Formula; System; Functional; Result
fluorine-passivated Si(100)-2×1 surface with one fluorine atom on each dimer atom; "etch step F2(g) → F (on a further Si and a further Si) + F (on a further Si), with the surface's Si-Si parted (the first reaction of F2 near the Si-O back bond of (*O)2(*SiF)SiF; O inserted in two of its back bonds), 1.18 nm² cell"; r2SCAN+rVV10; change in the cell's outward dipole (with the products adsorbed, from the surface before the step) 0.06 e Å
α-cristobalite SiO2(101) with 4.9 single silanols per nm²; etch step (*O)SiF3 + HCl(g) → *OH + SiClF3(g) (HCl breaking the last Si-O back bond), 1.63 nm² cell; r2SCAN+rVV10; change in the cell's outward dipole (after the step, with any gaseous product gone, from the surface before the step) 0.01 e Å